{"compound": "TaW6Ge", "space_group": "I4/mcm", "method": "r²SCAN", "volume per atom [Å^3/atom]": 16.1}
{"compound": "AgAsSe₂", "space_group": "C2/c", "method": "HSE", "theoretical bandgap [eV]": 0.62, "experimental value": "AgAsSe2 (rocksalt (B1), Fm-3m): band gap = 0.9 eV"}
{"compound": "MgAlV3N5", "space_group": "P3m1", "method": "r²SCAN", "theoretical bandgap [eV]": 0.00}
{"compound": "NbCo₃B₂", "space_group": "P6₄22", "system": "ISPIN = 1", "method": "GGA-PBE", "theoretical bandgap [eV]": 0.00}